DFT results

1. m-HfO₂, C-for-O substitution, on O bonded to 3 Hf at 2.08 Å on average, magnetization 1 μB per cell at charge +1 and 0 μB per cell at charge 0, not the lowest-energy form at charge 0: HISS (remark: it has rearranged away from the named sites; one charge is never the lowest (negative U)) mass-weighted displacement ΔQ between the charge states (+1/0) 5.13 amu^½ Å, largest displacement of an atom between the charge states (+1/0) 0.50 Å
2. HfO₂:(In,Ta) in the polar Pca2₁ phase, on 3.12% and 3.12% of cation sites respectively, zero stress, single Hf₃₀InTaO₆₄ SQS, single domain, axis 1 ∥ long axis, axis 3 ∥ P (fluorite reference): LDA (remark: not checked against measurements) elastic constant C11 423 GPa, elastic constant C22 415 GPa, elastic constant C33 399 GPa, elastic constant C23 140 GPa, elastic constant C13 133 GPa, elastic constant C12 170 GPa
3. amorphous SiO2 with 4.1 OH per nm², reaction [CHO2]* + Mo(CO)6 → [CHO2]Mo(CO)5* + CO at a full inhibitor layer of HCOOH (bound by HCOOH + OH* → CHO2* + H2O; 4.1 per nm²), 1.45 nm² cell, gas at 10 Pa: transition-state theory on r2SCAN+rVV10 (remark: not checked against measurements; one patch of a glass that a learned potential made; the slab has a lower form; with estimated vibrations) Arrhenius activation energy of desorption of the gaseous product (250 °C) 0.11 eV, log10 of the prefactor of desorption of the gaseous product in s⁻¹ (250 °C) 13.5, log10 of the rate constant of desorption of the gaseous product in s⁻¹ (250 °C) 12.4
4. Zn₀.₆₇Mg₀.₃₃O (wurtzite), Ca content 4.17% of cation sites, zero external stress, random alloy modelled by one Zn₃₀Mg₁₆Ca₂O₄₈ SQS: HSE06 (remark: not checked against measurements) static permittivity perpendicular to c (at fixed strain) 7.05, static permittivity along c (at fixed strain) 8.19
5. Mo(110) under 1.5% of biaxial compression: PBEsol work function 4.78 eV
6. CH₃CC* dissociation into CH₃C* and C* on Rh(111): harmonic transition-state theory on rev-vdW-DF2 (remark: this method missed its lab check on barriers) log10 of the forward rate constant in s⁻¹ (200 °C) 5.2, log10 of the forward rate constant in s⁻¹ (300 °C) 6.5, log10 of the forward rate constant in s⁻¹ (400 °C) 7.4, log10 of the backward rate constant in s⁻¹ (300 °C, per site at unit coverages) 1.6
7. interstitial oxygen at the coincidence boundary between RuAl(110) and the Ta-terminated (0001) surface of WC-type TaN, energetically preferred site, 1.51 nm² of interface per solute atom, 6:10 surface cells matched at 24.7°, mismatch strain of 1.6% and -0.5% taken up by TaN: r2SCAN (remark: an idealized interface, with no sites tried inside the TaN) shortest O-Al distance from the solute 1.98 Å, shortest O-Ta distance from the solute 2.08 Å, shortest O-Ru distance from the solute 2.27 Å, shortest O-N distance from the solute 2.63 Å, Bader charge of the O solute -1.47 e, Voronoi volume of the O solute 9.9 Å³
8. (2×1)-reconstructed Si(100) carrying one H on every dimer atom, etch step (*Si)2Si(OH)2 + HF(g) → (*Si)SiF(OH)2 + *SiH (HF breaking the Si-Si back bond; once the site has reacted with 1 H2O), cell area 1.18 nm²: transition-state theory on ωB97M-V//r2SCAN+rVV10 with a CCSD(T) cluster correction (remark: r2SCAN+rVV10 missed its lab check on barriers) log10 of the rate of crossing the barrier in s⁻¹ (from the gas at 1 Torr, per free site, 25 °C) -19.8, log10 of the rate of crossing the barrier in s⁻¹ (from the gas at 1 Torr, per free site, 250 °C) -10.2, log10 of the rate of crossing the barrier in s⁻¹ (from the gas at 1 Torr, per free site, 600 °C) -5.1, log10 of the rate constant of crossing the barrier in s⁻¹ (from the adsorbed state, 25 °C) -15.5, log10 of the rate constant of crossing the barrier in s⁻¹ (from the adsorbed state, 250 °C) -3.5, log10 of the rate constant of crossing the barrier in s⁻¹ (from the adsorbed state, 600 °C) 2.9
9. a-InGaZnO₄ at a low density of 4.75 g/cm³, O atom (bonded to 2 In and 1 Zn; 3.24 Å from the defect) at interstitial H (charge -1; as H on metal; nearest metals Ga at 1.6 Å, In at 2.2 Å, Zn at 3.5 Å, Zn at 3.8 Å and In at 4.0 Å): r2SCAN (remark: not checked against measurements; a learned potential made the glass; usually not the lowest form at this charge; without the cell's charged background, about 0.2 eV higher per unit of positive charge; with the core hole its sign may differ) initial-state O 1s binding-energy shift (relative to its element's mean in the defect-free film) -0.59 eV, initial-state O 1s binding-energy shift (relative to the same atom without the defect) -0.08 eV
10. Ru(0001) with 1 ML of H in fcc sites, C atom (in C2H5O; bonded to 2 H, O and C) of reacted MeCHO (turned into C2H5O (with H from the slab, on Ru)), θ = 0.99 nm⁻²: r2SCAN+rVV10 (remark: other products may be lower) shortest bond length C-H 1.09 Å, longest bond length C-H 1.10 Å, bond length C-O 1.43 Å, bond length C-C 1.51 Å, height above the adsorbate-free surface's top heavy atom 2.9 Å
11. unpassivated, adsorbate-free Ge(001) surface, 2×1, reaction NH3(g) → NH2* + H* (dissociative adsorption) at neighbouring atoms of two dimers in one row (bare Ge and bare Ge), surface supercell of 2.56 nm²: r2SCAN+rVV10 length of the new N-Ge bond in the product 1.86 Å, length of the new H-Ge bond in the product 1.53 Å
12. Al₂O₃/Al₀.₂₅Ga₀.₇₅N(0001) interface, O atom (bonded to 3 Al at 1.71 to 1.87 Å; 2.7 Å from the defect's centre; 5.2 Å into the amorphous Al2O3 from the interface at the Ga face (0001) of Al0.25Ga0.75N) at an O vacancy (charge +1; spin moment 1 μB; 3.2 Å into the amorphous Al2O3 from the interface at the N face (000-1) of Al0.25Ga0.75N) in a stack: r2SCAN ΔSCF on HSE06 geometries (remark: atoms' shifts narrowly missed their lab check; one small model of the interface; the glass has partly ordered; the mean of any spin-split line) core-level O 1s binding-energy shift (relative to the same atom without the defect) 0.69 eV
13. the aqueous equilibrium [Zr(OH)4(H2O)2] ⇌ [Zr(OH)5(H2O)]⁻ + H⁺: ωB97M-V/SMD//B3LYP-D4 with no outer waters and a literature proton hydration energy (remark: this method missed its lab check; the method's mean absolute error on like measurements is 4.1 log units) pKa at 25 °C 9.0, standard Gibbs energy of reaction at 25 °C 51.6 kJ/mol
14. dissociation of adsorbed Mo(PF₃)₆ into adsorbed Mo(PF₃)₅ and PF₃ on the Si-terminated (112) surface of tetragonal MoSi₂: r2SCAN+rVV10//rev-vdW-DF2 (remark: the same calculation in rev-vdW-DF2 missed its lab check) activation barrier from the adsorbed reactant 1.48 eV, energy of the transition state relative to the gas-phase reactant 0.84 eV
15. GeAsSe (Pnna, #52), Si at an interstitial site: HSE06 (remark: a charge may not be stable; a lower state may be missing; this method missed its lab check) transition level above valence band (+4/+2) 0.11 eV, transition level below conduction band (+4/+2) 2.20 eV
16. a-SiN:H with 20 at.% H (Si₄₄N₆₂H₂₆ model), reaction Si-N + HF → Si-F + H-N of one molecule with one Si-N bond, a single bond of length 1.78 Å selected for low TS energy, target Si bound to 4 N, departing N bound to 1 H plus 2 Si at 112° and 133° from the bond: r2SCAN+rVV10 (remark: not checked against measurements; the glass is a bond-switching model) energy of the molecule beside the bond before it reacts (relative to the free gas and the empty glass) -0.61 eV